Computed values

[HSE06-D3(BJ)//r2SCAN+rVV10] α-cristobalite SiO2(101) with 4.9 single silanols per nm², reaction O-H* + SiCl4 → O-SiCl3* + HCl (first ligand exchange), 1.63 nm² cell (remark: not checked against measurements): adsorption energy before reaction (negative if bound) = -0.49 eV, energy of the separated products relative to the separated reactants = -0.56 eV, energy change from separated reactants to products still adsorbed on the surface = -1.02 eV, energy cost of desorbing the gaseous product from the surface = 0.46 eV